Computed values

Formula & Space group & Functional & Density [g/cm³] & Energy above competing phases [meV/atom] & States at Fermi level [per eV per atom] \\
\hline
orthorhombic Ba3Fe2O7 & Cmcm, #63 & r2SCAN+U & 6.31 & 24 & 0.11 \\